Simulation summary

## Mn2OS [R-3m], neutral O vacancy, 28-atom cell
PBEsol results
remark: not the ground state
mean outward shift of the defect site's first shell of neighbours: -0.097 Å
largest shift of a host atom: 0.098 Å

## Si4GeSn3 [Cm], neutral Sn-on-Ge antisite, 32-atom cell
PBE results
mean outward shift of the defect site's first shell of neighbours: 0.140 Å
largest shift of a host atom: 0.143 Å